GaLiSiO₄ in Pna2₁, (210) facet, top layer O, then GaO, from the bulk band edges; HSE06; ionisation energy 8.43 eV
GePSe in Pnna; r2SCAN+rVV10; calculated Eg (1L) 2.07 eV; calculated minimum direct band gap of the monolayer 2.09 eV